Simulation summary

HfSiO4 in I41/amd, B on Si's site next to P on Si's site, charge +1, spin 1/2, about Cs symmetry, nucleus: Hf with 8 O at 2.06 to 2.32 Å, 2.32 Å from the atom with the most spin
functional: PBEsol on HSE06 geometries
remark: the isotropic part lacks core polarization
¹⁷⁷Hf isotropic hyperfine parameter a_iso: -8.62 MHz
¹⁷⁷Hf anisotropic hyperfine parameter b (A∥ = a + 2b): -0.46 MHz

zinc-blende CdTe in F-43m, As on Te's site next to interstitial H, charge 0, atom: Te with 4 Cd at 2.78 to 2.86 Å, 3.8 Å from the defect
functional: PBEsol ΔSCF on r2SCAN geometries
remark: such values missed their lab check, which had only other elements
ΔE_B(Te 3d) relative to the perfect crystal: 0.12 eV